First-principles data

Formula  Space group  Case  Functional  Mean nearest-neighbor separation [Å]  Film thickness (nucleus to nucleus) [Å]  Separation of the closest pair of atoms [Å]
Ta2W3  #123  (101)-oriented surface, thickness t = 12.5 Å  r²SCAN  2.699  11.73  2.549